DFT results

| formula | symmetry | method | result |
|---|---|---|---|
| CoIrSb2Ti2 | Pm, no. 6 | DFT-HSE06 | calculated least direct gap 1.43 eV; calculated band gap with spin-orbit coupling 1.19 eV; calculated least direct gap with spin-orbit coupling 1.35 eV |
| Ag2BaS4Ti | I222, no. 23 | DFT-HSE06 | calculated least direct gap 1.26 eV; calculated band gap with spin-orbit coupling 1.26 eV |
| Rb4S13Tc6 | C2/c, no. 15 | DFT-HSE06 | calculated least direct gap 1.70 eV; calculated band gap with spin-orbit coupling 1.69 eV |
| K3S3Sc | C2/m, no. 12 | DFT-HSE06 | calculated least direct gap 3.65 eV; calculated band gap with spin-orbit coupling 3.65 eV |